First-principles data

Q: What does r²SCAN+rVV10 give for SrGa2Te2Se2 in Cccm?
A: The average Bader charge of Sr is 1.53 e, the average Bader charge of Ga is 0.90 e, the average Bader charge of Te is -0.74 e and the average Bader charge of Se is -0.93 e.

Q: What does r²SCAN give for LaYCo2 in Amm2?
A: The average Bader charge of La is 1.16 e, the average Bader charge of Y is 1.43 e and the average Bader charge of Co is -1.30 e.

Q: What does r²SCAN give for LaAuIn3 in I4mm?
A: The average Bader charge of La is 1.54 e, the average Bader charge of Au is -1.30 e and the average Bader charge of In is -0.08 e.

Q: What does r²SCAN+U give for MnGa2O4 (manganese gallium oxide) in I-4?
A: The average Bader charge of Mn is 1.50 e, the average Bader charge of Ga is 1.92 e and the average Bader charge of O is -1.34 e.

Task: estimate the r²SCAN result for Sr2CeTcO6 in P2_1/c.
Answer: average Bader charge of Sr 1.62 e, average Bader charge of Ce 2.28 e, average Bader charge of Tc 2.13 e and average Bader charge of O -1.27 e

Q: What does r²SCAN give for La3Pd5Si in Imma?
A: The average Bader charge of La is 1.48 e, the average Bader charge of Pd is -0.93 e and the average Bader charge of Si is 0.21 e.

Task: estimate the r²SCAN+rVV10 result for Zr3Se2 in I4/mmm.
Answer: average Bader charge of Zr 0.85 e and average Bader charge of Se -1.27 e

Task: estimate the r²SCAN+rVV10 result for RbSrZnBr5 in C2/c.
Answer: average Bader charge of Rb 0.87 e, average Bader charge of Sr 1.59 e, average Bader charge of Zn 1.05 e and average Bader charge of Br -0.70 e

Task: estimate the r²SCAN result for Sr2Ag4Ga3Al in P-4m2.
Answer: average Bader charge of Sr 1.40 e, average Bader charge of Ag -0.85 e, average Bader charge of Ga -0.10 e and average Bader charge of Al 0.87 e

Task: estimate the r²SCAN result for Ge7Si25 in P1.
Answer: average Bader charge of Ge -0.30 e and average Bader charge of Si 0.08 e

Q: What does r²SCAN give for CaSc2SiN4 in Cmcm?
A: The average Bader charge of Ca is 1.51 e, the average Bader charge of Sc is 1.91 e, the average Bader charge of Si is 3.10 e and the average Bader charge of N is -2.10 e.

Task: estimate the r²SCAN result for FeIr3 in I4/mmm.
Answer: average Bader charge of Fe 0.86 e and average Bader charge of Ir -0.29 e

Task: estimate the r²SCAN result for Y2Pd2In in P4/mbm.
Answer: average Bader charge of Y 1.68 e, average Bader charge of Pd -1.41 e and average Bader charge of In -0.55 e

Q: What does r²SCAN+rVV10 give for RbCuPS4 in I4/mcm?
A: The average Bader charge of Rb is 0.84 e, the average Bader charge of Cu is 0.72 e, the average Bader charge of P is 1.57 e and the average Bader charge of S is -0.78 e.

Task: estimate the r²SCAN result for Ag3Al4 in R-3m.
Answer: average Bader charge of Ag -0.58 e and average Bader charge of Al 0.43 e

Task: estimate the r²SCAN+rVV10 result for Ca3Ce2UAs6 in C2/m.
Answer: average Bader charge of Ca 1.44 e, average Bader charge of Ce 1.67 e, average Bader charge of U 1.77 e and average Bader charge of As -1.57 e

Q: What does r²SCAN give for La3Ni3Ge2 in Cmcm?
A: The average Bader charge of La is 1.40 e, the average Bader charge of Ni is -0.74 e and the average Bader charge of Ge is -1.00 e.

Q: What does r²SCAN give for AgAuNb2Se4 in P-3m1?
A: The average Bader charge of Ag is 0.24 e, the average Bader charge of Au is 0.06 e, the average Bader charge of Nb is 1.36 e and the average Bader charge of Se is -0.76 e.

Q: What does r²SCAN give for Y8Co5 in P2_1/c?
A: The average Bader charge of Y is 1.19 e and the average Bader charge of Co is -1.90 e.

Q: What does r²SCAN give for BaPt2Zn3 in Cmcm?
A: The average Bader charge of Ba is 1.26 e, the average Bader charge of Pt is -0.99 e and the average Bader charge of Zn is 0.24 e.

Task: estimate the r²SCAN result for W2RuIr in Pmma.
Answer: average Bader charge of W 0.76 e, average Bader charge of Ru -0.52 e and average Bader charge of Ir -1.01 e

Q: What does r²SCAN give for K2Ba(NO2)4 in C2/m?
A: The average Bader charge of K is 0.90 e, the average Bader charge of Ba is 1.66 e, the average Bader charge of N is 0.47 e and the average Bader charge of O is -0.67 e.

Q: What does r²SCAN give for AmNbO4 in P2/c?
A: The average Bader charge of Am is 2.19 e, the average Bader charge of Nb is 2.80 e and the average Bader charge of O is -1.25 e.

Q: What does r²SCAN give for La3IrAl3Sn2 in P-62m?
A: The average Bader charge of La is 1.37 e, the average Bader charge of Ir is -3.37 e, the average Bader charge of Al is 0.80 e and the average Bader charge of Sn is -1.56 e.